ZnScMg2 [P4mm, No. 99] / MACE-MPA-0 (machine-learned potential) (remark: without LO-TO splitting) / highest optical phonon frequency at Γ: 214 cm⁻¹
Ge2PtSe2Te2 [C2/m, No. 12] / rVV10 (remark: without LO-TO splitting) / highest optical phonon frequency at Γ: 239 cm⁻¹
Au3O4 [P21/c, No. 14] / PBEsol (remark: without LO-TO splitting) / highest optical phonon frequency at Γ: 583 cm⁻¹
SnSc5Te5 [C2/m, No. 12] / SevenNet-l3i5 (machine-learned potential) (remark: without LO-TO splitting) / highest optical phonon frequency at Γ: 218 cm⁻¹